We ran SevenNet-0 (machine-learned potential) on the Ta-Pd-Pt compound Ta2Pd3Pt3 (Pmmm, #47) and found that its bulk modulus K is 236 GPa.

We ran Stillinger-Weber (force field) on ordered Cd0.75Hg0.25Se (Pmm2, #25) and found that its bulk modulus K is 53 GPa.